Simulation summary

Mg2Y3Zn in P-3m1, No. 164 by DFT-PBEsol -> formation energy -0.16 eV/atom
GdInAl2 in P4/mmm, No. 123 by DFT-PBEsol -> bulk modulus 72 GPa